DFT results

ωB97M-V/SMD//B3LYP-D4 run on HF-promoted aqueous Ge-Ge hydrolysis in germanium modeled as the GeH2(GeH3)-GeH3 cluster, 3 additional explicit water molecules, 1 M etchant, direct pathway without adduct formation (remark: this method missed its lab check; the change with temperature is unreliable; ωB97M-V's barriers for Ge and SiGe are far above those from measured etch rates) finished: ΔG‡ at 80 °C (maximum rise in G from the reactants or any prior minimum) = 174.5 kJ mol⁻¹, lg(k/s⁻¹) per bond from Eyring theory at 80 °C and c(etchant) = 1 mol/L = -12.9
PBEsol ΔSCF on r2SCAN+rVV10 geometries run on (2×1)-reconstructed Si(100) surface with one Si–NH2 and one Si–H per dimer, all Si–NH2 on the same side of the row, O atom (in Cl2MoO; bonded to Mo) of reacted MoO2Cl2 (split into Cl2MoO (on N) and O (on Si)), surface concentration Γ = 0.85 nm⁻² (remark: its lab check passed, but had no case like this; other products may be lower) finished: O 1s BE (vs. E_vac of the adsorbate-free surface, one-point calibration to experiment) = 535.12 eV
rev-vdW-DF2//r2SCAN+rVV10 run on OH-terminated a-Al2O3 (7.2 groups/nm²) following O–H* + Mo[N(CH3)2]4(g) → O–Mo[N(CH3)2]3* + HN(CH3)2(g), reaction Mo(NMe2)3* + H2 → MoH(NMe2)2* + HNMe2, surface cell area 1.11 nm² (remark: not checked against measurements; a spin crossing wasn't calculated; a structure isn't fully relaxed; one patch of a glass that a learned potential made; the path was followed in a higher electronic state; the precursor's own reaction is doubtful; the slab has a lower form) finished: apparent activation energy relative to the separated reactants = 0.60 eV, largest barrier from a minimum on the path itself = 0.78 eV
r2SCAN+rVV10 run on non-crystalline SiO2 with 4.1 surface OH groups per square nanometer, reaction O-H* + PCl3 → O-PCl2* + HCl, surface cell area 1.45 nm² (remark: not checked against measurements; one patch of a glass that a learned potential made; the slab has a lower form) finished: final-state energy with products adsorbed, relative to reactants at infinite separation = -0.48 eV, reaction energy to the fully separated products, referenced to the separated reactants = -0.09 eV, desorption energy of the gaseous by-product = 0.39 eV
r2SCAN+rVV10 run on monoclinic HfO2(-111) hydroxylated to 2.3 bridged and 2.3 terminal OH groups/nm², Cl atom (bonded to B; accepting an H bond from O) of intact adsorbed BCl3, surface concentration Γ = 0.76 nm⁻² (remark: a bond of the surface opens) finished: r(Cl-B) = 1.83 angstrom, H···A hydrogen-bond length (accepted from O) = 2.59 angstrom, z coordinate relative to the highest non-hydrogen atom of the slab without adsorbate = 2.0 angstrom
HSE06 on r2SCAN geometries run on a-InGaZnO4 model prepared by cooling at 3 K/ps, Zn atom (neighbours O at 1.94, 1.96, 2.11, 2.18 and 2.39 Å; nearest metal Ga at 2.87 Å; 2.77 Å from the defect) at interstitial H (charge 0; as H on metal; nearest metals Zn at 1.8 Å, Zn at 1.9 Å, Ga at 2.5 Å, Zn at 2.8 Å and Ga at 3.2 Å) (remark: a learned potential made the glass; the structure isn't a minimum in HSE06; the isotropic part lacks core polarization; this form is never the stable one in HSE06) finished: ⁶⁷Zn isotropic hyperfine parameter A_iso = -8.8 MHz, smallest-magnitude principal value of the ⁶⁷Zn hyperfine tensor = -8.6 MHz, ⁶⁷Zn HFC tensor principal value of intermediate magnitude = -8.7 MHz, ⁶⁷Zn hyperfine coupling A_zz (largest-magnitude principal value) = -9.0 MHz
r2SCAN with HSE06 band edges run on cubic zinc selenide, Si_Se center (remark: may be too deep; a charge may not be stable; such peaks were too low in GaN) finished: free-to-bound emission peak (radiative electron capture, initial q = +1) = 1.21 eV
transition-state theory on RPBE with r2SCAN+rVV10's prefactor run on one adsorbed In atom on an Ru(0001) substrate (remark: the same calculation in r2SCAN+rVV10 missed its lab check on barriers; only a scale, as the barrier is under 3 kT) finished: single-path hopping rate in the most favourable direction at 25 °C = 1.9e+11 s⁻¹, single-path hopping rate in the most favourable direction at 100 °C = 2.8e+11 s⁻¹, single-path hopping rate in the most favourable direction at 250 °C = 4.3e+11 s⁻¹, single-path hopping rate in the most favourable direction at 400 °C = 5.5e+11 s⁻¹